DFT results

DD-r²SCAN gives O_As in zinc-blende GaAs (spin state with total moment 1 μB for defect charge 0 and 0 μB for defect charge -1) (remark: one charge is never the lowest (negative U); one vibration describes it poorly; such values missed their lab check) an effective phonon energy (charge 0, along the 0/-1 configuration coordinate) of 14 meV, a Huang Rhys factor (charge -1, from the geometry of charge 0) of 28 and an effective phonon energy (charge -1, along the 0/-1 configuration coordinate) of 18 meV.
r²SCAN gives Va_Al in rhombohedral LaAlO3 (R-3c) (spin state with total moment 0 μB for defect charge -1 and 1 μB for defect charge -2) (remark: one charge is never the lowest (negative U); the spin is unsure; one vibration describes it poorly; such values missed their lab check) an effective phonon energy (charge -1, along the -1/-2 configuration coordinate) of 66 meV and an effective phonon energy (charge -2, along the -1/-2 configuration coordinate) of 37 meV.
r²SCAN predicts that the (Ge_Si–C_Si) defect complex in β-Si3N4 (net magnetization 1 μB (q = +1), 0 μB (q = 0), metastable geometry for q = 0) (remark: one vibration describes it poorly; such values missed their lab check) has an effective phonon energy (charge +1, along the +1/0 configuration coordinate) of 39 meV, a Huang Rhys factor (charge 0, from the geometry of charge +1) of 19, an effective phonon energy (charge 0, along the +1/0 configuration coordinate) of 66 meV and an emission width at 0 K (electron capture at charge +1) of 0.44 eV.
r²SCAN gives Sc_Hf in ordered Hf0.5Zr0.5O2 (Pc) (spin state with total moment 2 μB for defect charge +1 and 1 μB for defect charge 0) (remark: the same atoms are lower as another defect; one charge would lose its carrier to a band; such values missed their lab check) an effective phonon energy (charge +1, along the +1/0 configuration coordinate) of 26 meV, a relaxation energy (charge 0, from the geometry of charge +1) of 0.85 eV, a Huang Rhys factor (charge 0, from the geometry of charge +1) of 19, an effective phonon energy (charge 0, along the +1/0 configuration coordinate) of 36 meV and an emission width at 0 K (electron capture at charge +1) of 0.45 eV.